First-principles data

a-InGaZnO₄ (cooling rate 270 K/ps), 11 non-hydroxyl O atoms (those within 4 Å of the defect) at interstitial H (charge -1; as a hydroxyl; nearest metals Zn at 2.3 Å, In at 2.5 Å, In at 2.6 Å, In at 2.7 Å and In at 2.9 Å) | r²SCAN (remark: not checked against measurements; a learned potential made the glass; metals trap two of the electrons, and in HSE06 such forms are almost never as stable as charge +1; without the cell's charged background, about 0.2 eV higher per unit of positive charge) | mean O 1s ΔBE (initial state, same atoms, defective minus defect-free) -0.24 eV